[r2SCAN meta-GGA] rhombohedral MgSc2SnO6 (R3), at 600 K: κL along a = 5.2 W/mK, lattice thermal conductivity along [010] = 5.2 W/mK, κph ∥ c = 5.0 W/mK
[r2SCAN meta-GGA] Ti3Rh5 (Pbam), at 300 K (remark: metallic, and in good metals electrons carry most of the heat; the lattice part leaves out scattering by electrons, so may be too high): κL along a = 5.3 W/mK, lattice thermal conductivity along [010] = 3.6 W/mK, κph ∥ c = 4.1 W/mK
[r2SCAN+U] cubic Mg3NiO4 (Pm-3m), at 600 K: lattice heat conductivity = 17 W/mK, isotopically pure lattice thermal conductivity = 17 W/mK, lattice thermal conductivity at a grain size of 100 nm = 9.4 W/mK, lattice contribution to the thermal diffusivity = 4.1 mm²/s, constant-volume heat capacity = 4.15 MJ/(m³ K), heat-capacity-weighted relative anharmonic linewidth (% of phonon frequency) = 2.3
[r2SCAN meta-GGA] inverse spinel nickel indium sulfide (Imma), at 300 K: lattice heat conductivity = 7.3 W/mK, isotopically pure lattice thermal conductivity = 7.3 W/mK, lattice thermal conductivity at a grain size of 100 nm = 3.2 W/mK, lattice contribution to the thermal diffusivity = 4.0 mm²/s, constant-volume heat capacity = 1.81 MJ/(m³ K), heat-capacity-weighted relative anharmonic linewidth (% of phonon frequency) = 1.8
[r2SCAN+U] triclinic Lu2Co(SO4)2(TeO3)2 (P-1), at 600 K: lattice heat conductivity = 1.2 W/mK, isotopically pure lattice thermal conductivity = 1.2 W/mK, lattice thermal conductivity at a grain size of 100 nm = 1.1 W/mK, lattice contribution to the thermal diffusivity = 0.47 mm²/s, constant-volume heat capacity = 2.59 MJ/(m³ K), heat-capacity-weighted relative anharmonic linewidth (% of phonon frequency) = 6.7
[r2SCAN+U] Sr2FePdO6 (R-3), at 300 K (remark: These force constants put the top of the spectrum at 605 cm⁻¹, where frozen waves give 657, so the fit is doubtful; metallic, and in good metals electrons carry most of the heat; the lattice part leaves out scattering by electrons, so may be too high): κL along a = 1.5 W/mK, lattice thermal conductivity along [010] = 1.5 W/mK, κph ∥ c = 1.7 W/mK
[r2SCAN meta-GGA] tetragonal AgBiW2O8 (silver bismuth tungstate) (I-4), at 300 K: lattice heat conductivity = 1.1 W/mK, isotopically pure lattice thermal conductivity = 1.1 W/mK, lattice thermal conductivity at a grain size of 100 nm = 1.0 W/mK, lattice contribution to the thermal diffusivity = 0.45 mm²/s, constant-volume heat capacity = 2.40 MJ/(m³ K), heat-capacity-weighted relative anharmonic linewidth (% of phonon frequency) = 7.4
[r2SCAN+U] LiCo2O4 (P2/m), at 300 K: κL along a = 22 W/mK, lattice thermal conductivity along [010] = 27 W/mK, κph ∥ c = 4.4 W/mK
[r2SCAN+U] rhombohedral BiNi2ScO6 (R3), at 600 K: κL along a = 4.8 W/mK, lattice thermal conductivity along [010] = 4.8 W/mK, κph ∥ c = 5.1 W/mK
[r2SCAN meta-GGA] monoclinic MgGeB2O6 (C2/c), at 600 K: lattice heat conductivity = 6.7 W/mK, isotopically pure lattice thermal conductivity = 6.8 W/mK, lattice thermal conductivity at a grain size of 100 nm = 4.9 W/mK, lattice contribution to the thermal diffusivity = 1.7 mm²/s, constant-volume heat capacity = 4.01 MJ/(m³ K), heat-capacity-weighted relative anharmonic linewidth (% of phonon frequency) = 3.3
[r2SCAN meta-GGA] CuIn5S8 (F-43m), at 300 K: lattice heat conductivity = 3.5 W/mK, isotopically pure lattice thermal conductivity = 3.5 W/mK, lattice thermal conductivity at a grain size of 100 nm = 2.0 W/mK, lattice contribution to the thermal diffusivity = 2.0 mm²/s, constant-volume heat capacity = 1.73 MJ/(m³ K), heat-capacity-weighted relative anharmonic linewidth (% of phonon frequency) = 2.6
[r2SCAN meta-GGA] monoclinic NaNbS6 (Cc), at 300 K: κL along a = 0.55 W/mK, lattice thermal conductivity along [010] = 0.55 W/mK, κph ∥ c = 2.0 W/mK